First-principles data

Task: estimate the r2SCAN result for a Si dangling bond (backed by two Si and one Ge, a centre of the Pb family) near the interface of SiO2 on strained Si0.5Ge0.5(001), lattice-matched in-plane to Si (0.9 Å into the Si0.5Ge0.5 from interface 1, total charge 0, reaction: Si• + H2 → Si-H + H) (remark: one path at one site in one model; the same calculation in HSE06 missed its lab check).
Answer: reaction energy from isolated reactants to isolated products 1.25 eV